Calculated properties

| Compound | Case | Theory | Remark | Result |
|---|---|---|---|---|
| non-crystalline ZrO2 | reaction Zr-O + H2 → Zr-H + H-O of one molecule with one Zr-O bond, before exposure to the molecule, at a single typical 2.13 Å bond, target Zr 6-fold coordinated by O, leaving O 3-fold by Zr at 110° and 143° to the bond | r2SCAN+rVV10 | a learned potential made the glass | Bader charge on the attacked Zr atom 2.65 e; partial charge (Bader) on the leaving O -1.28 e |
| non-crystalline Zr2Al2O7 | reaction Zr-O + H2O → Zr-OH + H-O of one molecule with one Zr-O bond, state: product, site: one 2.18 Å bond selected for low TS energy, attacked Zr neighbours: 6 O, leaving O neighbours: 3 Zr, angles to the bond at O: 104°, 133° | r2SCAN+rVV10 | a learned potential made the glass; other bonds change too; the attacked bond doesn't fully break | Bader charge on the attacked Zr atom 2.68 e; partial charge (Bader) on the leaving O -1.43 e; Bader charge of the molecule-derived O -1.33 e; transferred-H Bader charge 0.65 e |